{"compound": "protolytic cleavage of a ligand from MoCl4 by (CH3)2NNH2 yielding Mo(CH3N(CH3)NH)Cl3 and HCl in the gas phase", "method": "ωB97X-D3(BJ)", "r(Mo–Cl) of the reacting bond in the first reactant [Å]": 2.22, "MBO of the reacting Mo–Cl bond in reactant 1": 1.12, "Hirshfeld stockholder charge of the first reactant's molybdenum atom [e]": 0.61, "separation between the H and N atoms of the second reactant's reacting bond [Å]": 1.01, "Mayer bond order of the reacting H-N bond in the second reactant": 0.99}
{"compound": "reaction of MoOCl4 with HI to form MoOCl3I and HCl in the gas phase", "method": "ωB97X-D3(BJ)", "r(Mo–Cl) of the reacting bond in the first reactant [Å]": 2.27, "MBO of the reacting Mo–Cl bond in reactant 1": 1.09, "Hirshfeld stockholder charge of the first reactant's molybdenum atom [e]": 0.82, "separation between the H and I atoms of the second reactant's reacting bond [Å]": 1.61, "Mayer bond order of the reacting H-I bond in the second reactant": 0.99}
{"compound": "gaseous MoCl⁻", "system": "septet, anion of: molybdenum monochloride", "method": "ωB97X-D3(BJ)", "remark": "a ground state's spin is unsure", "internuclear separation R(Mo–Cl) [Å]": 2.497}
{"compound": "complex of Mo(SiH3)Cl3 with SiH3Cl resulting from gas-phase silyl group transfer between MoCl4 and Si2H6", "system": "S = 1", "method": "ωB97X-D3(BJ)", "interatomic distance R(Mo-Cl) for the bond cleaved during the reaction [Å]": 2.67, "Mo-Cl MBO (bond broken on reaction)": 0.37, "distance between the two Si atoms of the breaking bond [Å]": 3.92, "breaking Si–Si bond order from Mayer analysis": 0.00, "r_Mo–Si (bond formed during the reaction) [Å]": 2.49, "MBO of the Mo–Si bond that forms in the reaction": 1.01}
{"compound": "gaseous MoOCl3", "method": "PBE0-D3(BJ)", "r(Mo–Cl) between the central atom and the ligand [Å]": 2.248, "r(Mo–O) between the central atom and the ligand [Å]": 1.642, "intrinsic atomic orbital (IAO) charge on the central Mo [e]": 1.36, "Bader charge of the central Mo atom [e]": 2.18}
{"compound": "gas-phase MoOCl4···AlH(CH3)2 adduct formed prior to ligand exchange to MoH(O)Cl3 and Al(CH3)2Cl", "system": "2S+1 = 1", "method": "ωB97X-D3(BJ)", "interatomic distance R(Mo-Cl) for the bond cleaved during the reaction [Å]": 2.46, "Mo-Cl MBO (bond broken on reaction)": 0.69, "interatomic distance R(Al-H) for the bond cleaved during the reaction [Å]": 1.59, "Al-H MBO (bond broken on reaction)": 0.95, "r_Mo–H (bond formed during the reaction) [Å]": 4.09, "MBO of the Mo–H bond that forms in the reaction": 0.00}
{"compound": "MoCl3 + HCl abstraction channel of the gas-phase H + MoCl4 reaction", "method": "ωB97X-D3(BJ)", "r(Mo–Cl) of the reacting bond in the first reactant [Å]": 2.22, "MBO of the reacting Mo–Cl bond in reactant 1": 1.12, "Hirshfeld stockholder charge of the first reactant's molybdenum atom [e]": 0.61}
{"compound": "transition state of the gas-phase protolysis MoO2Cl2 + (CH3)3CNH2 → MoO2((CH3)3CNH)Cl + HCl", "system": "via the spin-singlet route", "method": "ωB97X-D3(BJ)", "breaking Mo–Cl bond length [Å]": 3.16, "Mayer bond order of the scissile molybdenum–chlorine bond": 0.26, "breaking H–N bond length [Å]": 1.42, "Mayer bond order of the scissile hydrogen–nitrogen bond": 0.24, "r(Mo–N) for the bond being formed [Å]": 2.01, "Mayer bond order (MBO) of the Mo–N bond being formed": 0.79}
{"compound": "the reactant complex of the gas-phase protolysis MoO2Cl2 + (CH3)2NNH2 → MoO2(CH3N(CH3)NH)Cl + HCl", "system": "singlet", "method": "ωB97X-D3(BJ)", "interatomic distance R(Mo-Cl) for the bond cleaved during the reaction [Å]": 2.34, "Mo-Cl MBO (bond broken on reaction)": 0.88, "interatomic distance R(H-N) for the bond cleaved during the reaction [Å]": 1.02, "H-N MBO (bond broken on reaction)": 0.97, "r_Mo–N (bond formed during the reaction) [Å]": 2.32, "MBO of the Mo–N bond that forms in the reaction": 0.48}
{"compound": "gas-phase protolysis MoO2Cl2 + (CH3)2NNH2 → MoO2(CH3N(CH3)NH)Cl + HCl", "method": "ωB97X-D3(BJ)", "r(Mo–Cl) of the reacting bond in the first reactant [Å]": 2.24, "MBO of the reacting Mo–Cl bond in reactant 1": 1.00, "Hirshfeld stockholder charge of the first reactant's molybdenum atom [e]": 0.89, "separation between the H and N atoms of the second reactant's reacting bond [Å]": 1.01, "Mayer bond order of the reacting H-N bond in the second reactant": 0.99}
{"compound": "the gas-phase reaction MoOCl4 + Si(OH)(CH3)(OSiH3)2 → MoO(OSi(CH3)(OSiH3)2)Cl3 + HCl", "system": "second reactant: a molecular model of a silanol beside a methyl; surface modeled: a low-k organosilicate", "method": "ωB97X-D3(BJ)", "r(Mo–Cl) of the reacting bond in the first reactant [Å]": 2.27, "MBO of the reacting Mo–Cl bond in reactant 1": 1.09, "Hirshfeld stockholder charge of the first reactant's molybdenum atom [e]": 0.82, "separation between the H and O atoms of the second reactant's reacting bond [Å]": 0.96, "Mayer bond order of the reacting H-O bond in the second reactant": 0.93}
{"compound": "gas-phase reaction MoCl5 + cyclo[OSiH2OSiH2OSiH2OSiH2] → Mo(OSiH2OSiH2OSiH2OSiH2Cl)Cl4", "system": "second reactant: a molecular model of a siloxane ring of four Si; surface modeled: silica", "method": "ωB97X-D3(BJ)", "distance in the product between the formerly bonded Mo and Cl atoms [Å]": 5.94, "Mayer bond order between the formerly bonded Mo and Cl atoms in the product": 0.00, "d(Mo–O) of the new bond in the product [Å]": 1.77, "product Mayer bond order for the newly created Mo–O bond": 1.12, "d(Si–Cl) of the new bond in the product [Å]": 2.06, "product Mayer bond order for the newly created Si–Cl bond": 1.15}